| Formula | Space group | System | Method | Result |
|---|---|---|---|---|
| SnGe3S6 | P21, No. 4 | (100) slab | r2SCAN meta-GGA | surface energy 0.04 J/m2 |
| (H3O)CdI2Cl | P-3m1 | - | r2SCAN+rVV10 | energy of formation -0.84 eV/atom |
| Hg4BeSe5 | I-4 | (100) surface | r2SCAN meta-GGA | surface energy 0.20 J/m2 |
| Ca2AuBi | Fm-3m, No. 225 | - | HSE06 with spin-orbit coupling | excess of the least direct gap over the band gap by HSE06 with spin-orbit coupling 0.02 eV; narrowing of HSE06's band gap by spin-orbit coupling -0.20 eV |